HISS gives Nb1 O4 V1 (space group I4_1/a) a net moment of 0.3 μB per atom. TASK gives Cu(Mn) in CrB-type MnB (1 in 12) a density of states within about 0.4 eV of the Fermi level of 0.334 states/eV per atom, a spin polarisation near the Fermi level of -3.56 %, a net spin moment of the cell of 26.65 μB and a largest spin moment on one atom of 2.747 μB.